Simulation summary

* hexagonal AcSeF (P63/mmc): r2SCAN formation energy per atom -3.42 eV atom⁻¹
* monoclinic Ba4TeI4 (C2/m): r2SCAN+rVV10 formation energy per atom -1.85 eV atom⁻¹
* Sc2RhAu (P4/mmm): r2SCAN formation energy per atom -0.90 eV atom⁻¹
* monoclinic ScInF4 (C2/c): r2SCAN formation energy per atom -3.45 eV atom⁻¹
* cubic CaY6S8 (Fm-3m): r2SCAN formation energy per atom -2.36 eV atom⁻¹
* rhombohedral Cs3Y2(NH2)9 (R-3c): r2SCAN formation energy per atom -0.60 eV atom⁻¹
* orthorhombic Ba3PuSe7 (Imm2): r2SCAN+rVV10 formation energy per atom -1.78 eV atom⁻¹
* monoclinic C12H14N6O (Cc): r2SCAN+rVV10 formation energy per atom 0.01 eV atom⁻¹
* monoclinic C4H16CoN11O3 (C2/c): r2SCAN+rVV10 formation energy per atom -0.18 eV atom⁻¹
* Mg5Pd6Sb (Cmmm): r2SCAN formation energy per atom -0.68 eV atom⁻¹
* monoclinic Mg2AgGaAl (P21/m): r2SCAN formation energy per atom -0.12 eV atom⁻¹
* rhombohedral Ta3NbMoS10 (R3m): r2SCAN+rVV10 formation energy per atom -1.16 eV atom⁻¹